At the r²SCAN level, the recoil ejection of Al(OH) from the surface of hydroxylated α-Al2O3(1-102), with 4.1 terminal OH and 4.1 bridging OH per nm² (entire Al(OH) fragment knocked perpendicularly away from the surface, initially held by 5 Al–O bonds with its Al atom 2.26 Å lower than the highest atom, lateral cell area 1.22 nm², 0 K) shows a ⟨d(Al-O)⟩ to the surface before the kick of 1.97 Å, an Al-O bond distance internal to the group, pre-kick of 1.79 Å, an O-H bond distance internal to the group, pre-kick of 0.96 Å, a Σq_Bader of the group before the kick of 1.71 e, a net Bader charge of the kicked aluminum atom prior to recoil of 2.52 e and a mean Bader charge on the bonded O neighbors before the kick of -1.64 e.